DFT results

When MgTiCu2Ga2 in P-3m1 (on the lattice of MgScCu2Ga2) is calculated with GGA-PBEsol, the density of states within about 0.2 eV of the Fermi level is 0.346 states/eV per atom, the Drude plasma energy (mean over directions) is 4.493 eV, the Drude plasma energy (in the basal plane) is 4.425 eV, the Drude plasma energy (along c) is 4.627 eV, the resistivity times mean free path, ρλ (mean over directions) is 14.49 10⁻¹⁶ Ω m² and the resistivity times mean free path, ρλ (in the basal plane) is 14.54 10⁻¹⁶ Ω m².
When Rb2SiP2 in Ibam (on the lattice of K2SiP2) is calculated with GGA-PBEsol, the lowest optical phonon at the zone centre (negative if imaginary) is 60.71 cm⁻¹, the mean electronic relative permittivity is 5.841 and the long-wavelength refractive index (mean over directions) is 2.417.